When triclinic Zr<sub>4</sub>C<sub>2</sub>NO (space group P-1) is calculated with SevenNet-l3i5 (machine-learned potential), the Hill-averaged shear modulus G<sub>H</sub> is 108.4 GPa, the Young's modulus (Voigt–Reuss–Hill average) is 281.3 GPa, the maximum phonon frequency at Γ (simulation cell) is 632.7 cm^-1, the total-energy difference E − E(ordered Cmmm) is -7.630 meV atom⁻¹, the Poisson's ratio from the Hill-averaged bulk and shear moduli is 0.297 and the polycrystalline longitudinal elastic wave velocity v<sub>l</sub> is 7.416 km/s.

We ran PET-OMat-S (machine-learned potential) on orthorhombic Au<sub>3</sub>Ge (space group Imm2) and found that its Hill-averaged shear modulus G<sub>H</sub> is 12.56 GPa, its Young's modulus (Voigt–Reuss–Hill average) is 35.84 GPa, its total energy with respect to the Pmmn structure is 2.55 meV atom⁻¹, its Poisson's ratio from the Hill-averaged bulk and shear moduli is 0.426, its polycrystalline longitudinal elastic wave velocity v<sub>l</sub> is 2.571 km/s and its shear sound speed (polycrystalline) is 0.922 km/s.

When orthorhombic Y<sub>4</sub>As<sub>3</sub>Bi (space group Cmmm) is calculated with PET-OMat-S (machine-learned potential), the Hill-averaged shear modulus G<sub>H</sub> is 41.56 GPa, the Young's modulus (Voigt–Reuss–Hill average) is 103.6 GPa, the Poisson's ratio from the Hill-averaged bulk and shear moduli is 0.247, the polycrystalline longitudinal elastic wave velocity v<sub>l</sub> is 4.467 km/s, the shear sound speed (polycrystalline) is 2.590 km/s and the elastic Debye temperature θ<sub>D</sub> is 287.2 K.

When rhombohedral Zn<sub>5</sub>HgS<sub>4</sub>Te<sub>2</sub> (space group R3) is calculated with Stillinger-Weber (force field), the Hill-averaged shear modulus G<sub>H</sub> is 32.87 GPa, the Young's modulus (Voigt–Reuss–Hill average) is 87.40 GPa, the C<sub>11</sub> is 141.5 GPa, the C<sub>12</sub> is 72.39 GPa, the C<sub>13</sub> is 55.16 GPa and the C<sub>33</sub> is 125.5 GPa.

When Hf2ZrCo4Ge2Si2 (space group Immm) is calculated with PET-OMat-S (machine-learned potential), the Hill-averaged shear modulus G<sub>H</sub> is 99.63 GPa, the Young's modulus (Voigt–Reuss–Hill average) is 250.3 GPa, the Poisson's ratio from the Hill-averaged bulk and shear moduli is 0.256, the polycrystalline longitudinal elastic wave velocity v<sub>l</sub> is 5.717 km/s, the shear sound speed (polycrystalline) is 3.274 km/s and the elastic Debye temperature θ<sub>D</sub> is 445.3 K.

When CaPbSeO6 (space group P312) is calculated with GGA-PBEsol, the Hill-averaged shear modulus G<sub>H</sub> is 44.42 GPa, the Young's modulus (Voigt–Reuss–Hill average) is 115.8 GPa, the C<sub>11</sub> is 214.3 GPa, the C<sub>12</sub> is 115.9 GPa and the C<sub>13</sub> is 49.70 GPa.

When orthorhombic IrMnSrAs<sub>2</sub> (space group F222) is calculated with MACE-MPA-0 (machine-learned potential), the Hill-averaged shear modulus G<sub>H</sub> is 26.48 GPa, the Young's modulus (Voigt–Reuss–Hill average) is 70.68 GPa, the maximum phonon frequency at Γ (simulation cell) is 222.0 cm^-1, the Poisson's ratio from the Hill-averaged bulk and shear moduli is 0.335, the polycrystalline longitudinal elastic wave velocity v<sub>l</sub> is 3.674 km/s and the shear sound speed (polycrystalline) is 1.832 km/s.

As measured, MgGeO3 (ilmenite structure, R-3) has a longitudinal speed of sound of 7.97 km/s (polycrystal) and a transverse speed of sound of 4.21 km/s (polycrystal). We ran SG4 on perovskite magnesium metagermanate (space group Pnma) and found that its Hill-averaged shear modulus G<sub>H</sub> is 117.4 GPa, its Young's modulus (Voigt–Reuss–Hill average) is 294.8 GPa, its Poisson's ratio from the Hill-averaged bulk and shear moduli is 0.255, its polycrystalline longitudinal elastic wave velocity v<sub>l</sub> is 8.278 km/s and its shear sound speed (polycrystalline) is 4.745 km/s.